Computed values

Q: What does SevenNet-0 (machine-learned potential) give for K₃O₄F [I4/mmm]?
A: The lowest zone-center optical phonon frequency (negative if imaginary) is 27.56 cm⁻¹.

Task: estimate the DD-r2SCANH result for Cs₂SF₂Br₄ [I4/mmm].
Answer: computed minimum vertical band gap 3.632 eV

Q: What does r2SCAN+D3(BJ) give for SnCl₂O₃S₂ [P3₁21]?
A: The electron band mass is 1.02 m0.

Task: estimate the DFT (LDA) result for SnCoMnTi [F4̄3m].
Answer: cell volume per atom 13.1 A^3/atom